Computed values

compound  symmetry  case  functional  remark  surface formation energy [J/m^2]
bismuth magnesium oxide (Bi₆MgO₁₂)  R3̄, rhombohedral  (213̄1)-oriented surface  r2SCAN meta-GGA  perhaps lowered by a distortion  0.17
rubidium hafnium oxide (Rb₂HfO₃)  Cmcm, orthorhombic  (100)-oriented surface  r2SCAN meta-GGA  -  0.45
Ca2TiO4  Pbam  (001) surface  r2SCAN meta-GGA  -  1.05
BaGa₂O₃S  Imm2, orthorhombic  (110)-oriented surface  r2SCAN meta-GGA  -  0.97